DFT results

At the DFT-HSE06 level, SrMnInP (P4/nmm) shows a volume per atom of 26 A^3/atom. According to vdW-DF-cx, SrZn2O3 (Immm) has a volume per atom of 12 A^3/atom.